{"formula": "HfGeO4", "sg": "I41/a", "case": "+2.4% biaxial strain in the (110) plane", "xc": "DFT (PBEsol)", "median energy of the optical transitions [eV]": 8.945, "mean in-plane stress, positive in tension [GPa]": 8.258}
{"formula": "Ag6Si2O7", "sg": "P2/c", "case": "+3% uniaxial strain along [010]", "xc": "DFT (PBEsol)", "median energy of the optical transitions [eV]": 4.585, "energy relative to the unstrained cell [meV/atom]": 2.122, "uniaxial stress, positive in tension [GPa]": 1.904}
{"formula": "CsICl6", "sg": "R-3, no. 148", "xc": "HSE06+BSE", "median energy of the optical transitions [eV]": 7.279}
{"formula": "CaTiPb2O6", "sg": "F-43m", "case": "on the lattice of CaZrPb2O6", "xc": "r2SCAN meta-GGA", "median energy of the optical transitions [eV]": 5.353}
{"formula": "GeZrO3", "sg": "Pm-3m, no. 221", "xc": "mBJ", "median energy of the optical transitions [eV]": 5.481}
{"formula": "chalcopyrite silver aluminum selenide", "case": "+1.6% [110] uniaxial strain, lateral dimensions fixed", "xc": "r2SCAN meta-GGA", "median energy of the optical transitions [eV]": 5.798, "energy relative to the unstrained cell [meV/atom]": 1.705, "uniaxial stress, positive in tension [GPa]": 1.422}
{"formula": "ScAl6GaN8", "sg": "P3m1", "case": "+2.4% uniaxial strain along [0001]", "xc": "DFT (PBEsol)", "median energy of the optical transitions [eV]": 7.633, "energy relative to the unstrained cell [meV/atom]": 5.637, "uniaxial stress, positive in tension [GPa]": 7.093}
{"formula": "sodium hydrogen selenide", "sg": "P4/nmm, no. 129", "xc": "M06-HF", "median energy of the optical transitions [eV]": 12.33}